Simulation summary

DFT (r2SCAN) gives the (100) face of tungsten nickel gallium carbide W$_{3}$NiGa$_{2}$C (Fd-3m) (spin polarization neglected) a work function φ of 4.11 eV.
DFT (r2SCAN) predicts that the (010) face of Fe-Ni-Pd compound FeNi$_{2}$Pd$_{3}$ (Cmmm) has a work function φ of 4.67 eV.
DFT (r2SCAN) gives alpha-ThSi2-type LaSi$_{2}$(110) surface a work function φ of 3.55 eV.
DFT (r2SCAN) gives the (131) face of vanadium nickel boride VNiB (Cmcm) (spin polarization neglected) a work function φ of 4.29 eV.
DFT (r2SCAN) predicts that the (210) face of Li-Pt-Zn compound LiPt$_{2}$Zn (Fm-3m) has a work function φ of 4.17 eV.
DFT (r2SCAN) predicts that the (031) face of Sc-Fe-Co compound ScFeCo (Imma) has a work function φ of 3.47 eV.
DFT (r2SCAN) predicts that the (0001) surface of Sc2Hf8Sn2N9 (R-3m) has a work function φ of 4.97 eV.
DFT (r2SCAN) gives β′-CuZn(111) surface a work function φ of 4.49 eV.